First-principles data

## BaF2 (P-62m)
DFT (r2SCAN) results
VB1–VB2 splitting: 0.00 eV

## Cd3SeF4 (Cc)
DFT (r2SCAN) results
VB1–VB2 splitting: 0.00 eV

## C28H24HgN2O2S2 (P-1)
r2SCAN+rVV10 results
VB1–VB2 splitting: 0.08 eV

## vacancy-ordered double perovskite Cs2SnCl6
r2SCAN+rVV10 results
VB1–VB2 splitting: 0.00 eV

## Ca2Ga2GeO7 (P21)
DFT (r2SCAN) results
VB1–VB2 splitting: 0.00 eV

## AuSbSe2 (R-3m)
r2SCAN+rVV10 results
VB1–VB2 splitting: 1.19 eV

## Mg2SnO4 (P4122)
DFT (r2SCAN) results
VB1–VB2 splitting: 0.00 eV

## C18H30N4S2 (P-1)
r2SCAN+rVV10 results
VB1–VB2 splitting: 0.14 eV

## NaGaP2Se6 (P-31c)
r2SCAN+rVV10 results
VB1–VB2 splitting: 0.00 eV

## Ag3NbS4 (Pmn21)
DFT (r2SCAN) results
VB1–VB2 splitting: 0.38 eV

## C30H38N4O6S2 (P-1)
r2SCAN+rVV10 results
VB1–VB2 splitting: 0.00 eV

## Mg3In2Se6 (R3)
r2SCAN+rVV10 results
VB1–VB2 splitting: 0.29 eV

## FrTl3Cl8 (P-3m1)
r2SCAN+rVV10 results
VB1–VB2 splitting: 0.29 eV

## Sr2InSe4 (P-1)
r2SCAN+rVV10 results
VB1–VB2 splitting: 0.00 eV

## C2H5N5 (P21/c)
r2SCAN+rVV10 results
VB1–VB2 splitting: 0.00 eV

## K2ThI4Br2 (C2/m)
r2SCAN+rVV10 results
VB1–VB2 splitting: 0.11 eV

## Cs3RbMg2Br8 (P-3m1)
r2SCAN+rVV10 results
VB1–VB2 splitting: 0.00 eV

## glaserite-type K3ScV2O8
DFT (r2SCAN) results
VB1–VB2 splitting: 0.00 eV

## Sr3P2 (P-3m1)
r2SCAN+rVV10 results
VB1–VB2 splitting: 0.90 eV

## SrMgBiH (P4/nmm)
DFT (r2SCAN) results
VB1–VB2 splitting: 0.11 eV

## GaGeO3 (P-31m)
DFT (r2SCAN) results
VB1–VB2 splitting: 0.87 eV

## C6H8ClNO2 (P-1)
r2SCAN+rVV10 results
VB1–VB2 splitting: 0.45 eV

## C22H26O6S (Amm2)
r2SCAN+rVV10 results
VB1–VB2 splitting: 0.37 eV

## Na2CoAgH6 (P-3m1)
DFT (r2SCAN) results
VB1–VB2 splitting: 0.00 eV